ZrCu$_2$TeSe$_2$ (C2/m, #12) | DFT (r2SCAN) | bulk modulus K 55 GPa
ZrYB$_4$ (Immm, #71) | DFT (r2SCAN) | bulk modulus K 203 GPa
C$_{26}$H$_{24}$N$_2$O$_6$ (P$\bar{1}$, #2) | r²SCAN+rVV10 | bulk modulus K 14 GPa
Sc2Pd4Sn3 (P-3m1) | DFT (r2SCAN) | bulk modulus K 117 GPa
PtV$_3$Hf$_2$ (R$\bar{3}$m, #166) | DFT (r2SCAN) | bulk modulus K 188 GPa
Al$_5$GaNi$_6$ (Cmmm, #65) | DFT (r2SCAN) | bulk modulus K 177 GPa
Ba2TeS (Pmmn) | r²SCAN+rVV10 | bulk modulus K 38 GPa
Ca3Cr2Ti3O12 (Ia-3d) | r²SCAN+U | bulk modulus K 132 GPa
Al$_4$Pd$_2$Y$_5$ (Pbam, #55) | DFT (r2SCAN) | bulk modulus K 76 GPa
Tl$_2$Mn(SO$_4$)$_2$·6H$_2$O (P2$_1$/c, #14) | r²SCAN+U+rVV10 | bulk modulus K 30 GPa
Ba$_3$Si$_4$P$_6$ (P2$_1$/m, #11) | DFT (r2SCAN) | bulk modulus K 55 GPa
SnScCo$_2$O$_6$ (R3, #146) | r²SCAN+U | bulk modulus K 186 GPa
C$_{10}$H$_9$BrO$_5$ (P$\bar{1}$, #2) | r²SCAN+rVV10 | bulk modulus K 14 GPa
CoTaB$_4$ (P6/mmm, #191) | DFT (r2SCAN) | bulk modulus K 298 GPa
C$_8$H$_7$N$_3$O$_4$ (P$\bar{1}$, #2) | r²SCAN+rVV10 | bulk modulus K 19 GPa
Cu$_8$Ni$_4$Ca (I4/mmm, #139) | DFT (r2SCAN) | bulk modulus K 141 GPa
CaLaZn10 (Pmmm) | DFT (r2SCAN) | bulk modulus K 77 GPa
CoMn3O8 (R-3m) | r²SCAN+U+rVV10 | bulk modulus K 80 GPa
AgSbP2S6 (P-1) | r²SCAN+rVV10 | bulk modulus K 22 GPa
Zn$_2$TiY (P4/mmm, #123) | DFT (r2SCAN) | bulk modulus K 83 GPa
AlRu$_3$Ge$_2$ (P4/mmm, #123) | DFT (r2SCAN) | bulk modulus K 232 GPa
Au$_4$Ba$_3$P$_2$ (C2/m, #12) | r²SCAN+rVV10 | bulk modulus K 64 GPa
C$_5$H$_9$Cl$_5$MoNO$_2$ (P2$_1$, #4) | r²SCAN+rVV10 | bulk modulus K 14 GPa
PtPdZrSc (F$\bar{4}$3m, #216) | DFT (r2SCAN) | bulk modulus K 141 GPa
AlZnAg$_2$La$_4$ (R$\bar{3}$m, #166) | DFT (r2SCAN) | bulk modulus K 51 GPa
Li$_2$Cs$_2$GeO$_4$ (P$\bar{1}$, #2) | DFT (r2SCAN) | bulk modulus K 40 GPa
LiY3Si2O8F2 (C2/c) | DFT (r2SCAN) | bulk modulus K 117 GPa
Ga$_2$Pd$_3$Mg$_2$ (C2/m, #12) | DFT (r2SCAN) | bulk modulus K 104 GPa
AuN2Te (P-1, triclinic) | r²SCAN+rVV10 | bulk modulus K 11 GPa
PdRhSrP$_2$ (I$\bar{4}$m2, #119) | DFT (r2SCAN) | bulk modulus K 119 GPa
RhMgDy$_4$ (F$\bar{4}$3m, #216) | DFT (r2SCAN) | bulk modulus K 57 GPa
Ba2Zn4SnSi3 (P4mm) | DFT (r2SCAN) | bulk modulus K 61 GPa